germanium/Si1−xGex (x = 0.84375) interface, (001) orientation, at the in-plane lattice constant of Si0.03Ge0.97 | HSE06 + spin-orbit coupling | conduction band discontinuity ΔE_c (positive if higher in the second layer): 0.0295 eV | valence band discontinuity ΔE_v (positive if higher in the first layer): 0.111 eV | computed band gap E_g of the first layer: 0.715 eV | computed band gap E_g of the second layer: 0.855 eV
B6Re2Ti5 [Cmmm] | r2SCAN | density: 8.19 g cm⁻³ | formation energy ΔE_cp relative to the most competing phases: 23 meV atom⁻¹ | cohesion energy: 6.75 eV/atom | Fermi-level density of states: 0.30 per eV per atom
sodium chloride (110)/lanthanum tantalate (100) junction | r2SCAN+rVV10 | ideal work of separation: 0.832 J/m^2 | shortest distance across the interface: 2.33 Å | interface dipole barrier: 0.319 eV
Fm-3m Na2Te(111) on R-3c TeO3(10-11) | r2SCAN+rVV10 | ideal work of separation: 2.02 J/m^2 | shortest distance across the interface: 2.07 Å | interface dipole barrier: -4.81 eV
gold(100)/cubic copper(I) iodide (100) junction, coincidence cell 2 | r2SCAN+rVV10 | shortest distance across the interface: 2.61 Å | interface dipole barrier: 0.0288 eV
Cmcm ScSi(001) on P63mc AlN(10-10) | r2SCAN+rVV10 with HSE06 band edges (remark: this method failed a lab check: a barrier's change between two metals on one substrate) | φ_Bn: 2.12 eV | φ_Bp: 3.53 eV
aluminum(111)/cesium zirconium chloride (110) junction, coincidence cell 2 | r2SCAN+rVV10 (remark: this method failed a lab check: work of separation) | ideal work of separation: 0.168 J/m^2
P63mc BeO(0001)B on P3221 SiO2(10-10), fit 4 | r2SCAN+rVV10 | shortest distance across the interface: 1.47 Å
C7RuW6 [P-6m2] | PBEsol | density: 14.98 g cm⁻³ | formation energy ΔE_cp relative to the most competing phases: 100 meV atom⁻¹ | Fermi-level density of states: 0.25 per eV per atom
aluminum(111)/barium bromide (100) junction, coincidence cell 2 | r2SCAN+rVV10 (remark: this method failed a lab check: work of separation) | ideal work of separation: 0.299 J/m^2
nickel disilicide (111)/boron(10-11) interface | r2SCAN+rVV10 with HSE06 band edges (remark: this method failed a lab check: a barrier's change between two metals on one substrate) | φ_Bn: 1.66 eV | φ_Bp: 0.397 eV
aluminum fluoride (01-12)/gallium fluoride (01-12) junction | r2SCAN+rVV10 | ideal work of separation: 2.10 J/m^2 | shortest distance across the interface: 1.80 Å | interface dipole barrier: 0.382 eV